Computed values

The N–N complex (N_O–N_O) in polar orthorhombic HfO₂ in Pca2₁ (charge -1, spin 1/2, on the O site with 3 Hf at a mean 2.10 Å and the O site with 4 Hf at a mean 2.18 Å, about C1 symmetry, nucleus: Hf with 6 O at 2.02 to 2.24 Å and 1 N at 2.17 Å, 2.17 Å from the atom with the most spin) was studied in DD-PBE0 on HSE06 geometries (remark: this charge is never the stable one; the electron may be partly the host's own; the isotropic part lacks core polarization), where its isotropic hyperfine coupling constant of ¹⁷⁷Hf equals -18.4 MHz and its ¹⁷⁷Hf anisotropic hyperfine parameter b (A∥ = a + 2b) equals -0.67 MHz.

Sc on Hf's site next to Y on Zr's site in HfZrO4 in Pc (polar orthorhombic phase, Hf and Zr in alternate (001) planes, charge -1, spin 1/2, about C1 symmetry, nucleus: Hf with 7 O at 2.03 to 2.26 Å, 4.55 Å from the atom with the most spin) was studied in DD-PBE0 on HSE06 geometries (remark: this charge is never the stable one; the isotropic part lacks core polarization), where its isotropic hyperfine coupling constant of ¹⁷⁷Hf equals 4.33 MHz and its ¹⁷⁷Hf anisotropic hyperfine parameter b (A∥ = a + 2b) equals 1.71 MHz.